Simulation summary

r²SCAN predicts that BaSeF in C2/m has a shear modulus of 22 GPa and a Young's modulus of 56 GPa.
r2SCAN+rVV10 gives Ba₃TaP₃O in Pnma a shear modulus of 18 GPa and a Young's modulus of 48 GPa.
r²SCAN predicts that SrGa₂S₄ in Cccm has a shear modulus of 24 GPa and a Young's modulus of 60 GPa.
r2SCAN+U predicts that Na6Cu9(PO4)8 in P-1 has a shear modulus of 38 GPa and a Young's modulus of 96 GPa.
r2SCAN+rVV10 gives ScInTe₂ in R3̄m a shear modulus of 24 GPa and a Young's modulus of 60 GPa.
r²SCAN gives Sc₂Hf₃Ge₄ in P2₁/c a shear modulus of 68 GPa and a Young's modulus of 170 GPa.
r²SCAN gives In2GaS4 in Fd-3m a shear modulus of 20.4 GPa and a Young's modulus of 55.8 GPa.
r2SCAN+U+rVV10 predicts that TiGe₂O₆ in P4₂/mnm has a shear modulus of 138 GPa and a Young's modulus of 350 GPa.
r²SCAN predicts that AgMg₂GaSe₄ in Pmn2₁ has a shear modulus of 17 GPa and a Young's modulus of 47 GPa.
r²SCAN gives MnPt₃ in I4/mmm a shear modulus of 75 GPa and a Young's modulus of 202 GPa.
r²SCAN predicts that TlUO₃ in Pm3̄m has a shear modulus of 64 GPa and a Young's modulus of 169 GPa.
r²SCAN predicts that ordered Ba₀.₇₅Ca₀.₂₅Si₂ in R32 has a shear modulus of 37 GPa and a Young's modulus of 92 GPa.